DFT results

Compound, Symmetry, Case, Method, Remark, Result, measured
Eu₂O₂(CO₃), "C2, no. 5", -, r2SCAN, -, calculated density 6.33 g/cm^3; signed distance to the hull of all other phases (positive above) 39 meV/atom; atomisation energy per atom 5.87 eV/atom; DOS at the Fermi level 0.15 per eV per atom, -
CsCl-type ZrIr, -, -, r2SCAN, -, magnetization M 0.00 Bohr magnetons per atom, -
Ca₂Pd₆B, "P4/mmm, no. 123", -, r2SCAN, -, cell volume per atom 16.1 A^3/atom, -
DyMgCoNi₃, "R3m, no. 160", -, r2SCAN, -, cell volume per atom 14.1 A^3/atom, -
cubic perovskite SrTaO₃, -, (210)-oriented surface, r2SCAN, -, surface formation energy 1.31 J m⁻², -
B(C(F)F)Cl₂ at a process temperature of 150 °C, -, -, B3LYP-D3(BJ), -, transition-structure energy on the oxide substrate 0.12 eV; oxide-surface reaction energy -0.73 eV, -
RbLuBeF6, P21/m, -, r2SCAN, -, calculated density 5.32 g/cm^3; signed distance to the hull of all other phases (positive above) -19 meV/atom; atomisation energy per atom 5.43 eV/atom, -
EuIr2Sb2, P4/nmm, -, r2SCAN, -, magnetization M 0.00 Bohr magnetons per atom, -
wurtzite GaAs, "P6₃mc, no. 186", -, r2SCAN, -, calculated density 5.28 g/cm^3; signed distance to the hull of all other phases (positive above) 11 meV/atom; atomisation energy per atom 3.30 eV/atom, "GaAs (F-43m): density = 5.32 g/cm³ (semi-insulating), cohesive energy = 3.26 eV per atom (printed per chemical bond, four bonds per atom pair)"
CuAlSiTe4, I-4, -, HSE06, -, calculated minimum direct band gap 1.29 eV, -
breithauptite (NiSb), -, -, r2SCAN, -, calculated bandgap 0.00 eV, -
SrCaBe4As4, P4/mmm, -, r2SCAN+rVV10, -, calculated density 4.33 g/cm^3; signed distance to the hull of all other phases (positive above) 45 meV/atom; atomisation energy per atom 3.91 eV/atom, -
"WS2, doped with 10^20 cm⁻³ Nb, grown at 1100 °C with anion share 0.9", -, -, HSE06 defect energies with mass action, "in holes, at the solubility limit", log₁₀ of the upper limit on doping in cm⁻³ 20.69, -
CsHf₂P₃, "P3̄m1, no. 164", -, r2SCAN+rVV10, -, magnetization M 0.00 Bohr magnetons per atom, -
BaLaRh₄, "F4̄3m, no. 216", -, PBE, -, heat of formation -0.39 eV/atom, -
Mg2AlTeI5, Cm, -, r2SCAN+rVV10, -, calculated density 3.87 g/cm^3; signed distance to the hull of all other phases (positive above) 108 meV/atom; atomisation energy per atom 2.81 eV/atom, -
Ba2PdAg, P21/m, -, r2SCAN, -, calculated bandgap 0.00 eV, -
ScPd₂Si₂, "I4/mmm, no. 139", Hᵢ, r2SCAN, -, interstitial hydrogen binding energy -0.64 eV; effective volume of one added hydrogen atom 1.7 Å^3; change in total cell magnetisation on addition of one hydrogen atom 0.00 μ_B, -
thallium in copper at −1.5 GPa and 250 °C, -, -, LDA, positive pressure is hydrostatic tension, vacancy–solute binding energy 0.492 eV; solute–vacancy exchange barrier 0.320 eV; solute relaxation volume 11.8 Å^3; log10 of the solute diffusion coefficient in cm²/s -19.42, -
Li₂BaI₄, "I422, no. 97", -, HSE06, -, calculated minimum direct band gap 4.60 eV, -
Al–0.11% Ca with a grain size of 200 nm and Σ5(310) grain boundaries, -, -, PBE saddle and defect formation energies, -, Ea for metal self-diffusion in the solute-decorated GB 0.984 eV, -
Li₄B₃N₃Te₂, "P321, no. 150", -, HSE06+D3, -, heat of formation -1.21 eV/atom, -
RaRh₂, "P4₃32, no. 212", -, r2SCAN, -, signed distance to the hull of all other phases (positive above) -28 meV/atom; DOS at the Fermi level 0.78 per eV per atom, -
orthorhombic KCdF₃, -, -, G₀W₀@r2SCAN, -, lowest direct r2SCAN+G0W0 bandgap 7.21 eV; offset of the smallest direct gap above the band gap in G0W0 starting from r2SCAN 0.00 eV, -